monoclinic HfO<sub>2</sub>, silicon–vacancy complex (Si<sub>Hf</sub>–V<sub>O</sub>), charge state +2, at two O sites coordinated by 3 Hf at 2.04–2.14 Å and 4 Hf at 2.14–2.25 Å, respectively; DFT-r2SCAN; Bader charge of one Hf atom 2.9 Å from the defect center 2.63 e; Bader charge of one O atom 2.9 Å from the defect center -1.32 e; Bader charge of one O atom 3.0 Å from the defect center -1.36 e; Bader charge of one O atom 3.1 Å from the defect center -1.36 e; Bader charge of one Hf atom 3.2 Å from the defect center 2.63 e; Bader charge of one Hf atom 3.4 Å from the defect center 2.61 e
InGaZnO<sub>4</sub> in the amorphous phase, Ga atom (neighbours O at 1.81, 1.86 and 1.88 Å; H at 1.58 Å; nearest metal Ga at 3.17 Å; 1.58 Å from the defect) at an O vacancy holding one H (charge +1; as H on metal; the missing O was bonded to 1 In, 1 Ga and 1 Zn; nearest metals Ga at 1.8 Å, Zn at 2.1 Å, In at 2.4 Å, Zn at 3.0 Å and Ga at 3.5 Å); r2SCAN ΔSCF (remark: not checked against measurements; a learned potential made the glass; includes a lasting rearrangement of the glass; without the cell's charged background, about 0.2 eV higher per unit of positive charge); ΔBE(Ga 2p) relative to the Ga mean in the defect-free film 0.35 eV
reaction Ru(CH2CHCH2)(CH2CHCH)(cod)* → Ru(CH2CHCH2)(cod)* + CH2CHCH* on Ru(0001), cod: 1,5-cyclooctadiene; RPBE//rev-vdW-DF2; activation energy (E<sub>a</sub>) relative to the adsorbed reactant state 0.48 eV
amorphous SiO<sub>2</sub> slab terminated with OH at an areal density of 4.1 nm⁻², etch step (*O)3Si(OH) + H3PO4(g) → (*O)2Si(OH)(OPO(OH)2) + *OH (H3PO4 breaking the Si-O back bond), at the Si atom initially coordinated to four O atoms at 1.59, 1.62, 1.64 and 1.65 Å, breaking the 1.65 Å bond, 1.45 nm² supercell; r2SCAN+rVV10 (remark: one patch of a glass that a learned potential made; one site of one small amorphous model; the surface is metastable, as it has a lower form); Si-O distance at the transition state (a bond that the reaction forms) 1.69 Å; O-H distance at the transition state (a bond that the reaction forms) 1.03 Å; oxygen–hydrogen separation in the transition state for the bond that breaks 1.48 Å; silicon–oxygen separation in the transition state for the bond that breaks 2.27 Å